DFT results

According to SevenNet-0 (machine-learned potential), Zr4N3O [Cmmm] has an incompressibility of 248 GPa.
According to GGA-PBEsol, Co2Ga2Ge [P-3m1] has an incompressibility of 164 GPa.
According to PET-OMAD-S+D3(BJ) (machine-learned potential), MgHgSi2P4 [I-4] has an incompressibility of 85 GPa.
At the EAM (force field) level, Pt6Cu3NiAl6 [I4mm] (remark: doubtful: it relaxed to a cell whose proportions differ from the given one's by over 8%) shows an incompressibility of 155 GPa.
At the GGA-PBEsol level, ordered Sn0.8Ge0.2Se [I4] shows an incompressibility of 50 GPa.
According to GGA-PBEsol, VMo8 [I4/mmm] has an incompressibility of 272 GPa.
At the PET-MAD-S 1.6 (machine-learned potential) level, MgZn3Ag2F10 [Cm] shows an incompressibility of 71 GPa.
According to GGA-PBEsol, TaFe4Al3 [P4/mmm] has an incompressibility of 205 GPa.
According to PET-OMAD-S (machine-learned potential), In5AlAs6 [R3] has an incompressibility of 55 GPa.
According to GGA-PBEsol, PtPdTeSe3 [Pc] has an incompressibility of 39 GPa.
According to GGA-PBEsol, Hf4Ni4Al2SbAs [I-4] has an incompressibility of 144 GPa.
At the SevenNet-0 (machine-learned potential) level, Mg2Zn2CdO5 [Imm2] shows an incompressibility of 115 GPa.